Crystal & System & Functional & Remark & Result \\
\hline
Zn$_{2}$SnO$_{4}$ (P$_{4122}$) with 3.12% of the Zn atoms replaced by Hf (7.7×10²⁰ cm⁻³) & periodically repeated neutral dopants, site with 6 O neighbors, r2SCAN lattice constants of the pristine host, no SOC & TASK on r²SCAN geometries & not checked against measurements & E$_{F}$ relative to the CB edge (undoped host, equal number of excess electrons, jellium countercharge) 1.300 eV \\
rhombohedral (R3m) InGaZnO$_{4}$ in which 4% of the Zn is replaced by Sn ([Sn] = 4.9×10²⁰ cm⁻³) & crystalline, Ga and Zn in distinct layers, ordered neutral dopants, lattice constants fixed at pristine r2SCAN values, SOC neglected & TASK on r²SCAN geometries & not checked against measurements & E$_{F}$ relative to the CB edge (undoped host, equal number of excess electrons, jellium countercharge) 1.061 eV \\
Br-doped CdTe (F-43m, 9.0×10²⁰ cm⁻³, 6.25% of Te sites substituted) & ordered doping with neutral centers, lattice parameters constrained to undoped r2SCAN+rVV10 values, excluding spin-orbit coupling & TASK on r²SCAN geometries & not checked against measurements; the sampled k-points may miss some valleys & E$_{F}$ relative to the CB edge (undoped host, equal number of excess electrons, jellium countercharge) 1.040 eV \\
cubic SrTiO$_{3}$ (Pm-3m) with Y at 12.5% of the Sr positions and a dopant density of 2.1 × 10²¹ /cm³ & periodic dopants in the neutral charge state, lattice vectors of the r2SCAN-relaxed undoped host, spin-orbit effects omitted & r²SCAN & not checked against measurements; forms that distort the whole host were lower & Fermi level position above the CBM 0.230 eV \\
Cl-doped HfS$_{2}$ (P3̅m1), 5.56% Cl_S, 1.7×10²¹ cm⁻³ & bulk layered material, ordered neutral dopants, lattice constants fixed at pristine r2SCAN+rVV10 values, SOC neglected & LAK on r²SCAN+rVV10 geometries & not checked against measurements & Fermi energy measured from the bottom of the conduction band for rigid filling of the undoped host bands with as many electrons 0.179 eV; Fermi-level density of states N(E$_{F}$) for the same number of electrons in rigid host bands 1.6e+22 per eV per cm³ \\
diamond (Fd-3m) with As on 1.56% of the C sites (2.8×10²¹ cm⁻³) & periodic array of neutral dopants, at the undoped r2SCAN lattice, no spin-orbit coupling & r²SCAN & not checked against measurements & Fermi energy measured from the bottom of the conduction band for rigid filling of the undoped host bands with as many electrons 0.421 eV; Fermi-level density of states N(E$_{F}$) for the same number of electrons in rigid host bands 1.1e+22 per eV per cm³ \\
Si-substituted GaAlAs$_{2}$ (P-4m2, 12.5% of the Al sublattice, dopant concentration 1.4×10²¹ cm⁻³) & ordered-alloy model without spin-orbit coupling, periodic arrangement of neutral dopant atoms, undoped bulk r2SCAN cell dimensions & LAK on r²SCAN geometries & not checked against measurements & Fermi energy measured from the bottom of the conduction band for rigid filling of the undoped host bands with as many electrons 0.498 eV; Fermi-level density of states N(E$_{F}$) for the same number of electrons in rigid host bands 7.5e+21 per eV per cm³ \\
InP (F-43m) with Hf on 3.12% of the In sites (6.1×10²⁰ cm⁻³) & periodic array of neutral dopants, at the undoped r2SCAN+rVV10 lattice, no spin-orbit coupling & LAK on r²SCAN geometries & not checked against measurements; the band is ill-defined, so it's taken as rigid; dopant states pin the Fermi level, so the carrier count is an estimate & Fermi level position above the CBM 0.202 eV \\